First-principles data

## ordered SnSi1.5Ge0.5P4 in Pm
DFT (r2SCAN) results
density of states within about 0.4 eV of the Fermi level: 0.125 states/eV per atom